Simulation summary

According to SevenNet-l3i5 (machine-learned potential), titanium substituting for scandium (Ti(Sc)) in rocksalt ScN (1 in 16) has an energy of substitution of 0.34 eV.
At the LDA level, SrN6 (010) (Fddd, no. 70) (11.5 Å film) (remark: doubtful: it includes the strain energy of another functional's geometry) shows a surface energy σ of 0.40 J/m².
At the MACE-MPA-0 (machine-learned potential) level, Ti2Pd2AlSb (I-42d, no. 122) shows a C44 of 41.29 GPa, a VRH Poisson's ratio of 0.344, a longitudinal sound speed in the polycrystalline material of 4.778 km s⁻¹, a transverse elastic wave velocity in the polycrystal of 2.332 km s⁻¹ and a ΘD (elastic) of 293.1 K.
According to PBEsol, indium substituting for germanium (In(Ge)) (9-fold site) in Y5Ge3 (Fmmm, no. 69) (1 in 12) has an energy of substitution of 1.28 eV.
At the PBEsol level, neutral hydrogen in an interstitial position (H(i)) in BaV2F6 (P-31m, no. 162) (27-atom cell) (remark: not the ground state) shows a total magnetization of the cell of 17 Bohr magnetons and a largest atomic spin magnetic moment of 2.255 Bohr magnetons.
According to optB86b-vdW, Hf2TaGe2 (100) (P4/mbm, no. 127) (10.3 Å film) (remark: doubtful: it includes the strain energy of another functional's geometry) has a surface energy σ of 2.57 J/m².
At the r²SCAN level, TiCu2Ge (P4/mmm, no. 123) shows a D(E) averaged from about 0.4 eV below to about 0.4 eV above EF of 0.547 states/eV per atom.
According to HSE06, the (010) surface of Cs2TlAs (Amm2) (8.4 Å film) has a calculated energy gap of 0.36 eV.
At the r2SCAN+D3(BJ) level, a neutral missing potassium atom (V(K)) (6-fold site) in ordered K1.5Na0.5PO3F (P-3m1, no. 164) (28-atom cell) shows a largest atomic spin magnetic moment of 0.121 Bohr magnetons.
According to r2SCAN+rVV10, MgZr2ScRu2 (I4mm, no. 107) has a D(E) averaged from about 0.4 eV below to about 0.4 eV above EF of 0.568 states/eV per atom.
At the PBEsol level, Mn substituting for W (site 1 of 2) in MgW4Ir5 (P4/mmm) (1 in 16) shows an energy of substitution of 0.25 eV.
According to PBEsol, a film, in (0001) orientation, of Co3Zn2Ge2 (about 13 Å thick (on the ordered crystal's own axes)) has a unit-cell edge length a of 3.960 Å, an average nearest-neighbor distance ⟨dNN⟩ of 2.383 Å and an out-of-plane distance between the outermost atoms of 11.30 Å.
According to HSE06, Y4N2Te3 (010) (C2/m, no. 12) (6.1 Å film) has a calculated minimum direct band gap of 1.267 eV.
According to PET-OMat-S (machine-learned potential), Pb4Hf2Ti2SeO11 (P1, no. 1) (far pair) has an E(pair) − E(isolated defects) of 0.383 eV.
At the HSE06 level, Br substituting for S (site 1 of 2) in SnHgS2 (P3m1) (1 in 18) (remark: doubtful: it relaxed to a cell whose proportions differ from the given one's by over 8%) shows a calculated largest energy gap near the Fermi level of 0.435 eV and a calculated electronic gap between occupied and empty levels of 0.000 eV.
At the PBEsol level, Fe4Pt2Pd3 (C2/m, no. 12) shows a longitudinal sound speed in the polycrystalline material of 5.087 km s⁻¹, a transverse elastic wave velocity in the polycrystal of 2.630 km s⁻¹ and a ΘD (elastic) of 368.2 K.
At the PBEsol+D3 level, aluminum substituting for magnesium (Al(Mg)) in ordered Mg0.25Cd0.25Zn0.5O (P-42m, no. 111) (1 in 4) shows a calculated largest energy gap near the Fermi level of 0.815 eV and a calculated electronic gap between occupied and empty levels of 0.000 eV.
According to HSE06, cobalt substituting for aluminum (Co(Al)) in Cu3AlTe4 (P-43m, no. 215) (1 in 4) has a D(E) averaged from about 0.4 eV below to about 0.4 eV above EF of 0.402 states/eV per atom.
According to HSE06, a neutral missing gallium atom (V(Ga)) (13-fold site) in LaRh2NiGa4 (R-3m, no. 166) (32-atom cell) has a D(E) averaged from about 0.4 eV below to about 0.4 eV above EF of 0.327 states/eV per atom.
According to HSE06, a neutral missing zirconium atom (V(Zr)) (next to 3 C and 3 N) in ordered Hf1.5Zr1.5C2N (P-3m1, no. 164) (36-atom cell) has a D(E) averaged from about 0.4 eV below to about 0.4 eV above EF of 0.105 states/eV per atom.
At the r2SCAN+rVV10 level, molybdenum substituting for chromium (Mo(Cr)) in VCr2Mn3 (P4/mmm, no. 123) (1 in 8) (remark: doubtful: it includes the strain energy of another functional's geometry) shows an energy of substitution of 0.11 eV.
According to PBEsol, nickel substituting for platinum (Ni(Pt)) (next to 2 Ag and 10 Pt) in Pt13Ag3 (P-6m2, no. 187) (1 in 26) has an energy of substitution of 0.09 eV.
At the PBEsol level, Pt4AuSn (P21/m) shows a D(E) averaged from about 0.4 eV below to about 0.4 eV above EF of 0.556 states/eV per atom.
According to LDA, a neutral S vacancy (next to 2 Mo and 1 V) in a sheet of VMoNbS6 (27-atom cell, from the pure elements) (remark: doubtful: it includes the strain energy of another functional's geometry) has a formation energy of 2.86 eV.
According to vdW-DF2, NbV2C2 (11-20) (R-3m, no. 166) (10.5 Å film) (remark: doubtful: it includes the strain energy of another functional's geometry) has a surface energy σ of 2.62 J/m².
At the PBEsol level, palladium substituting for nickel (Pd(Ni)) in Mo7Ni (Im-3m, no. 229) (1 in 4) shows a unit-cell edge length a of 6.200 Å, an average distance from the impurity site to the 8 nearest atoms of 2.739 Å and a relative change in volume per atom of 0.754 %.
According to r2SCAN+rVV10, MoCu (110) (P4/mmm, no. 123) (7.2 Å film) has a workfunction of 4.34 eV.
At the OFR2 level, Ba2Pt3CuGe4 (P-4m2) shows a D(E) averaged from about 0.4 eV below to about 0.4 eV above EF of 0.512 states/eV per atom.
According to MS0, a neutral Hf-on-Sb antisite in Hf2CSb (P63/mmc) (32-atom cell, from the pure elements) (remark: doubtful: it includes the strain energy of another functional's geometry) has a formation energy of 2.33 eV.
According to BEEF-vdW, a neutral copper-on-indium antisite (Cu(In)) in Pd9CuIn2 (P4/mmm, no. 123) (24-atom cell) has a D(E) averaged from about 0.4 eV below to about 0.4 eV above EF of 0.886 states/eV per atom.
According to PBEsol, NbFeNiGa (I-4m2) has a D(E) averaged from about 0.4 eV below to about 0.4 eV above EF of 0.694 states/eV per atom.
According to vdW-DF3-opt1, Zr4Cu3 (I4/mmm, no. 139) (remark: doubtful: it includes the strain energy of another functional's geometry) has an E_f of -0.14 eV/atom.